| compound | space group | theory | remark | energy of mixing from AlAs and GaAs in the Fm-3m structure [meV/atom] |
|---|---|---|---|---|
| tetragonal ordered Al0.5Ga0.5As | P4/mmm | r2SCAN meta-GGA | doubtful | 3.861 |